Simulation summary

When LiFeSSe (No. 156) is calculated with LDA, the unit-cell edge length a is 3.509 Å, the unit-cell edge length c is 6.405 Å, the density is 4.226 g cm⁻³, the mean nearest-neighbour (NN) spacing is 2.183 Å and the shortest interatomic distance d_min is 2.079 Å.
When Pb4SnS4Se (I4mm) is calculated with vdW-DF, the hole eff. mass (directional harmonic avg.) is 0.215 mₑ.
When the N(C) defect (site 2 of 6) in ZrSiC2 (No. 156) (1/24 substitution) is calculated with LDA (remark: doubtful), the net spin magnetic moment per cell is 0.000 Bohr magnetons and the largest atomic spin magnetic moment is 0.000 Bohr magnetons.
When the Vac(O)^× defect (site 8 of 10) in ordered Ta1.5Nb0.5O5 (No. 6) (28-atom cell, chemical potentials of the pure elements) is calculated with r2SCAN, the energy of formation is 6.28 eV.
We ran PBEsol on alpha-cristobalite silicon dioxide (No. 92) and found that its unit-cell edge length a is 5.014 Å. Measurements on SiO2 (P41212) find a = 4.969, c = 6.926 Å (α-cristobalite, 303 K).
We ran PET-MAD-S 1.6 (machine-learned potential) on the N(i)^× defect in scandium mononitride (No. 225) (supercell size: 32 atoms, chemical potential limit: N-rich) and found that its energy of formation is 3.99 eV.
When the Ga3PAs2(100) surface (No. 44) (film thickness 4.0 Å) is calculated with PBE0@PBE, the calculated VBM–CBM gap is 3.15 eV.
We ran LDA on a sheet of alpha-PtO2 (P-3m1) (2 layers) and found that its calculated lowest direct bandgap is 2.123 eV.
We ran PBEsol on ordered BiTe0.5Se0.5 (No. 166) (remark: without LO-TO splitting) and found that its highest phonon wavenumber at q = 0 (without LO–TO splitting) is 129 1/cm.
When the Pb(Bi) defect (site 2 of 2) in Bi2FeAlO6 (No. 146) (1/6 substitution) is calculated with PBE, the calculated E_gap (HOMO-LUMO) is 0.000 eV.
When TaWSi4 (No. 65) is calculated with vdW-DF-C09 (remark: doubtful: it includes the strain energy of another functional's geometry), the formation energy is -0.43 eV per atom.
When fcc elemental iron (No. 225) is calculated with PBEsol (remark: not the ground state), the net magnetization is 0.90 Bohr magnetons per atom. In the lab, Fe (fcc, Fm-3m) shows a saturation moment per atom of 2.5 μB (film, metastable fcc, epitaxial, high-spin, lattice constant 3.65 A).